Calculated properties

InGaZnO4 in the amorphous state, In atom (neighbours O at 2.04, 2.04, 2.12 and 2.13 Å; nearest metal Zn at 3.08 Å; 2.44 Å from the defect) at an O vacancy (charge +1; the missing O was bonded to 2 In, 1 Ga and 1 Zn; nearest metals Zn at 2.2 Å, In at 2.2 Å, In at 2.4 Å, Ga at 2.8 Å and Zn at 3.2 Å) / LAK on r2SCAN geometries (remark: a learned potential made the glass; it may ionize in a larger cell; this form is never the stable one in HSE06) / net s spin on the atom (in its PAW sphere) 0.010 electrons / net p spin on the atom (in its PAW sphere) 0.005 electrons / net d spin on the atom (in its PAW sphere) 0.005 electrons